AgCdInSe3 [Cm], vacancy on the Se sublattice, Wyckoff 2a (0.5, 0, 0.25), at the chemical potential limit that most favors the defect / r²SCAN+rVV10 with HSE06 band edges / formation energy (charge +2, Fermi level at VBM) 1.55 eV / formation energy (charge 0, Fermi level at VBM) 1.46 eV / formation energy (charge -1, Fermi level at VBM) 2.53 eV / formation energy (charge -2, Fermi level at VBM) 3.88 eV
β-iron monoboride [Pnma], neutral vacancy on the Fe sublattice, iron-rich environment / DFT (r2SCAN) / defect formation enthalpy ΔHf 1.79 eV
Ag2CrO2(PO4) [C2/m], (201) facet, outermost layer Ag2O, subsurface 3 O / DFT (r2SCAN) / mean of the two principal surface stresses (tension positive) 1.4 N/m
Pt2RhSb [P4/mmm], (101) facet, outermost layer half a layer of PtSb, subsurface PtRh / DFT (r2SCAN) / work function 4.61 eV